Simulation summary

The (101) surface of Ca4Mg (I4/m) (11.1 Å film) was studied in DFT (PBEsol), where its vacuum work function equals 2.7 eV.